| crystal | functional | remark | dissociation energy D_0 [eV] |
|---|---|---|---|
| CO⁺ formation by elimination of neutral Ru(CO)(NH$_{3}$) from gas-phase Ru(CO)$_{2}$(NH$_{3}$)⁺ | ωB97M-V//ωB97X-D3(BJ) | not checked against measurements; unsure, as CCSD(T) disagrees | 9.56 |